Computed values

crystal	case	functional	remark	common logarithm of the fraction of sites occupied by the intact molecule at equilibrium at 400 °C, disregarding reactions
hydroxylated monoclinic ZrO2(-111) facet bearing 4.5 bridging OH groups per square nanometer	MoO2Cl2 adsorbed on a full inhibitor layer of acetic acid (bound by AcOH + OH* → C2H3O2* + H2O; 4.5 per nm²), less one molecule per cell,, 1.33 nm² surface unit cell, gas-phase pressure of 10 Pa	transition-state theory on optB88-vdW//r²SCAN+rVV10	not checked against measurements; with estimated vibrations	-0.6